First-principles data

* the transition state of the gas-phase oxidative addition CuCl + NH3 → CuH(NH2)Cl, triplet path: ωB97X-D3(BJ) r(N–H) for the bond being broken 1.40 Å, MBO(N–H) for the breaking bond 0.27, incipient Cu–N bond distance 1.91 Å, MBO(Cu···N) for the bond being formed 0.57, incipient Cu–H bond distance 1.73 Å, MBO(Cu···H) for the bond being formed 0.66